Computed values

Within r2SCAN-D4//ωB97X-D3(BJ), gaseous MoCl3F (remark: the singlet is spin-contaminated, so the true gap may be twice this) is found to have a singlet–triplet energy difference (singlet minus triplet) of 42.9 kJ/mol.
gaseous Co(cyclo[C(CH2CH2)CHCHCHCH])(EtCp) was studied in r2SCAN-D4//ωB97X-D3(BJ) (remark: a species has a lower, rearranged form), where its singlet–triplet energy difference (singlet minus triplet) equals -1.0 kJ/mol.